CaPbSe2 [R-3m] was studied in WC (remark: doubtful: it includes the strain energy of another functional's geometry), where its enthalpy of formation equals -1.27 eV atom⁻¹.
Within M06-2X, BaSrAuAs [F-43m] (with the lattice vectors of BaSrAuSb) is found to have a theoretical bandgap energy of 2.74 eV.
Within r2SCAN, Pb2ZnSnS4 [Pmm2] is found to have an atomic volume of 24.3 Å³/atom.
Within PBEsol, double perovskite Sr2AlTaO6 is found to have a polycrystalline shear modulus in the Voigt-Reuss-Hill approximation of 114.7 GPa, a VRH-averaged elastic modulus E of 284.9 GPa, an elastic stiffness coefficient c11 of 322.7 GPa, an elastic stiffness coefficient c12 of 114.1 GPa, an elastic stiffness coefficient c44 of 122.2 GPa and a νH of 0.241.
Within PET-OMat-S (machine-learned potential), Ta5VC6 [P-3m1] is found to have an atomic volume of 10.9 Å³/atom.
CsHSe [P-1] was studied in AFQMC, where its cohesive energy per atom equals 2.779 eV atom⁻¹.
Within PBEsol, SrLaAuIn [F-43m] is found to have a minimum optical phonon frequency ω_min at the Γ point (imaginary modes negative) of 41.20 cm-1.
Within HISS, TiRhCo2 [P4/mmm] is found to have an average DOS within approximately ±0.4 eV of the Fermi level of 0.485 states/eV per atom.
CaSb2 [P21/m] was studied in AM05, where its average DOS within approximately ±0.4 eV of the Fermi level equals 0.343 states/eV per atom.
BaAu2Cu3 [P6/mmm] was studied in LDA, where its theoretical bandgap energy equals 0.00 eV.
CuSiSbS [R3m] was studied in PBEsol, where its enthalpy of formation equals -0.16 eV atom⁻¹.
Within PBEsol, ZrIr2Zn [Fm-3m] is found to have an intrinsic resistivity at 300 K of 12.4 micro-ohm cm.
HfSnPtS6 [P3m1] was studied in rVV10, where its elastic stiffness coefficient c13 equals 17.92 GPa, its elastic stiffness coefficient c33 equals 37.00 GPa, its elastic stiffness coefficient c44 equals 11.83 GPa and its νH equals 0.249.
HfTi2N [Cmmm] was studied in HSE06, where its average DOS within approximately ±0.2 eV of the Fermi level equals 0.283 states/eV per atom, its mean Fermi velocity ⟨vF⟩ equals 4.948 10⁵ m/s, its polycrystalline shear modulus in the Voigt-Reuss-Hill approximation equals 111.1 GPa, its VRH-averaged elastic modulus E equals 272.5 GPa, its νH equals 0.227 and its polycrystalline longitudinal sound velocity equals 6.226 km s⁻¹.
Within r2SCAN, LaAg2Al3 [P6/mmm] is found to have an elastic stiffness coefficient c33 of 181.0 GPa, an elastic stiffness coefficient c44 of 59.21 GPa, a νH of 0.244, a polycrystalline longitudinal sound velocity of 5.220 km s⁻¹, a transverse elastic wave velocity in the polycrystal of 3.038 km s⁻¹ and a ΘD (elastic) of 371.0 K.
TiMo2Sb [P4_2/mmc] was studied in BEEF-vdW, where its enthalpy of formation equals -0.17 eV atom⁻¹.